Computed values

Within r2SCAN meta-GGA, a Fe₃Ga₂(101̄1) slab in R3̄m, rhombohedral (12.5 Å film) is found to have a density of states within about 0.2 eV of the Fermi level of 0.561 states/eV per atom, a spin polarisation near the Fermi level of -30.22 % and a largest spin moment on one atom of 2.881 μB.
A substitutional In impurity at the Sr site (In_Sr) in orthorhombic strontium zirconate in Pnma, orthorhombic (1 in 8) was studied in r2SCAN+D3(BJ)-ATM, where its net spin moment of the cell equals 1 μB and its largest spin moment on one atom equals 0.225 μB.
Within HSEsol, an ordered Cd₀.₅Zn₀.₅O(010) slab in Pna2₁, orthorhombic (13.7 Å film) is found to have an ionization energy of 6.7 eV.
Within DFT-LDA, a substitutional Te impurity at the S site (Te_S) (site 1 of 7) in ordered Hf₀.₇₅Zr₀.₂₅S₁.₇₅Se₀.₂₅ in P3m1, trigonal (1 in 28) (remark: doubtful: it includes the strain energy of another functional's geometry) is found to have a substitution energy of 1.4 eV.
Ni substituting for Ru in Sc3Ru2Cu in P4/mmm (12.5% Ni) was studied in HSE06 hybrid DFT, where its density of states within about 0.4 eV of the Fermi level equals 0.439 states/eV per atom.
Within BEEF-vdW, an AlCaGa₂(001) slab in Pnma, orthorhombic (16.7 Å film) is found to have a work function of 3.9 eV.
a Ca₂Cu₂Ga(100) slab in C2/c, monoclinic (13.7 Å film) was studied in HSE12s, where its calculated band gap equals 0.0 eV.
a GaNTi₃(100) slab in P4/mbm, tetragonal (14.1 Å film) was studied in PET-OMAD-S (machine-learned potential), where its surface energy equals 2.0 J/m2.
Within HSE06 hybrid DFT, a HfSeTe(100) slab in F4̄3m, cubic (9.7 Å film) is found to have a calculated band gap of 0.4 eV.
Within mBEEF, an As₃MoPTa₃(010) slab in Cm, monoclinic (8.4 Å film) is found to have a work function of 4.9 eV.
Within HSE06 hybrid DFT, ordered InTe₀.₇₅S₀.₂₅ in Pm, monoclinic (remark: doubtful: it includes the strain energy of another functional's geometry) is found to have a formation energy of -0.4 eV/atom.
A substitutional Cd impurity at the Ca site (Cd_Ca) in Al₂CaPt in R3m, rhombohedral (1 in 8) was studied in vdW-DF3-opt2 (remark: doubtful), where its density of states within about 0.4 eV of the Fermi level equals 0.384 states/eV per atom.
A neutral Pt vacancy defect (Vac_Pt) in AlPd₅Pt₂ in Pbam, orthorhombic (32-atom cell) was studied in SCAN+rVV10, where its density of states within about 0.4 eV of the Fermi level equals 0.964 states/eV per atom.
Within WC, a (110) film of LaMg₈ (about 14 Å thick ({100} on the underlying cubic axes)) is found to have a work function of 2.8 eV.
Within HSE06 hybrid DFT, a neutral Ge vacancy (site 2 of 8) in Ge8S3Se4Te in Cm (48-atom cell) is found to have a calculated widest gap near the Fermi level of 0.434 eV and a calculated gap between filled and empty levels of 0.000 eV.
Within DFT-LDA, a neutral W-on-Pt antisite (next to 9 Pt and 3 W) in WPt5 in R32 (24-atom cell, Pt-rich) (remark: doubtful: it includes the strain energy of another functional's geometry) is found to have a formation energy of 1.3 eV.
Within HISS, the (11-20) surface of Ga4BP5 in R3m (5.6 Å film) is found to have an electron affinity of 4.6 eV.
Within r2SCAN meta-GGA, a neutral P vacancy in La8SbP3Te4 in R-3m (32-atom cell) is found to have a density of states within about 0.4 eV of the Fermi level of 0.493 states/eV per atom.
Within rVV10, a sheet of F₆InScSn in P3, trigonal (2 layers) is found to have a mean distance to the nearest neighbour of 2.095 Å, a height between the outermost atoms of 8.660 Å and a mean spacing of the layers of 5.042 Å.
F₆RuTl in R3̄m, rhombohedral was studied in optPBE-vdW, where its net magnetic moment equals 0.4 μB/atom.
Within r2SCAN+rVV10, a neutral O interstitial defect (Oᵢ) in AuIn₃Ni₂Y₃ in P31m, trigonal (27-atom cell, from the pure elements) is found to have a formation energy of -4.4 eV.
Within HSE06 hybrid DFT, a substitutional Ti impurity at the Ta site (Ti_Ta) in BiLi₂O₆Ta in R3, rhombohedral (1 in 4) (remark: doubtful: the run may have ended in a false, metastable or unconverged electronic or spin state) is found to have a calculated widest gap near the Fermi level of 2.413 eV, a calculated gap between filled and empty levels of 0.000 eV and a largest spin moment on one atom of 0.281 μB.
Within MACE-MPA-0 (machine-learned potential), Ga₂HfHg in C2/m, monoclinic is found to have a volume of 18 Å³/atom.
a CuMnSe₃Sr(010) slab in P2₁/m, monoclinic (5.9 Å film) was studied in HISS (remark: doubtful: this k-mesh is coarse for a metal), where its work function equals 4.6 eV.
A substitutional Zn impurity at the Ga site (Zn_Ga) (next to 5 Ga) in BaCoGa₆ in P4/mmm, tetragonal (8.33% Zn) was studied in HISS, where its density of states within about 0.4 eV of the Fermi level equals 0.326 states/eV per atom.
InAl2PSb2 in Imm2 was studied in PET-OMat-S+D3(BJ) (machine-learned potential), where its shear modulus (Hill average) equals 28.56 GPa, its Young's modulus (Hill average) equals 73.65 GPa, its Poisson's ratio (Hill average) equals 0.289, its longitudinal speed of sound in a polycrystal equals 4.656 km/s, its transverse speed of sound in a polycrystal equals 2.536 km/s and its elastic Debye temperature equals 278.6 K.
Mo₁₀Ta in C2/m, monoclinic was studied in PET-MAD-S 1.6 (machine-learned potential), where its formation energy equals 0.0 eV/atom.
Within DFT (PBEsol), Zn substituting for In in Hf5In2 in P-1 (1 in 8) is found to have a density of states within about 0.4 eV of the Fermi level of 0.952 states/eV per atom.
Within DFT (PBEsol), a substitutional Ru impurity at the Rh site (Ru_Rh) in Al₄Co₃Rh in P4/mmm, tetragonal (1 in 4) is found to have a density of states within about 0.4 eV of the Fermi level of 0.418 states/eV per atom.
Within r2SCAN+rVV10, Te substituting for Se in Zr2S3Se in C2/m (1 in 6) is found to have a substitution energy of 0.9 eV.
Within rVV10, V4SeS7 in P3m1 is found to have a net magnetic moment of 0.2 μB/atom.
A neutral Al vacancy defect (Vac_Al) (site 3 of 4) in Al₆As₅Sb in Pmm2, orthorhombic (72-atom cell) was studied in r2SCAN meta-GGA, where its mean outward shift of the defect site's first shell of neighbours equals -0.069 Å and its largest shift of a host atom equals 0.128 Å.